When an antimony-for-sulfur substitution (site 2 of 3) in wurtz-stannite Cu2MnSiS4 (substitution level 1/16) is calculated with DFT (r2SCAN), the substitution energy is 2.83 eV.